First-principles data

| crystal | space group | method | mean atomic volume [Å3/atom] |
|---|---|---|---|
| lithium azide | C2/m, No. 12 | optB86b-vdW | 10.7 |
| HfZrS₄ | P2/m, No. 10 | rev-vdW-DF2 | 22.4 |